Within SevenNet-0 (machine-learned potential), TaNbO5 (I4mm) is found to have an energy of formation of -2.6 eV per atom.